Compound	Case	Method	Remark	Result
wurtzite Al0.67Sc0.33N(0001) thin-film capacitor with its top and bottom Pt(111) electrodes shorted together	8 cation planes thick, ordered alloy with zigzag chains of the rarer cation, fcc Pt strained to fit the film, abrupt single-domain model, with 1 N removed and 1 O added for each outermost cation at its top interface, polarized toward the top interface, at the interface that the polarization points toward	r2SCAN+rVV10	not checked against measurements	areal density of contacts from the film's Al to the electrode's Pt 14.5 per nm²; shortest length of contacts from the film's Al to the electrode's Pt 2.33 Å; mean length of contacts from the film's Al to the electrode's Pt 2.49 Å; areal density of contacts from the film's Sc to the electrode's Pt 10.9 per nm²; shortest length of contacts from the film's Sc to the electrode's Pt 2.61 Å; mean length of contacts from the film's Sc to the electrode's Pt 2.62 Å
gaseous Ti(GeH2F)F3	-	ωB97X-D3(BJ)	-	dipole moment 3.16 D
single Pd adatom on clean InP(110)	with any surface reaction taken into account	HSE06+D3(BJ)//r2SCAN+rVV10	the same calculation in r2SCAN+rVV10 missed its lab check; an atom lies within the surface; it reacts with the surface, and a lower structure may well be missing	binding energy against the free atom (positive if bound) 3.44 eV
α-alumina	Ge–La complex (Ge_Al–La_Al), lowest-energy configuration for each charge state	r²SCAN	not checked against measurements	relaxation volume (charge -1, Fermi level at the valence band top) 29.2 Å³; relaxation volume (charge -1, Fermi level at the conduction band bottom) 21.2 Å³; slope of the formation energy with tensile biaxial strain in the (001) plane (charge -1, Fermi level at the valence band top) -1081 meV/%; slope of the formation energy with tensile strain under uniaxial stress along [100] (charge -1, Fermi level at the valence band top, minimum over orientations) -407 meV/%; slope of the formation energy with tensile strain under uniaxial stress along [100] (charge -1, Fermi level at the valence band top, maximum over orientations) -350 meV/%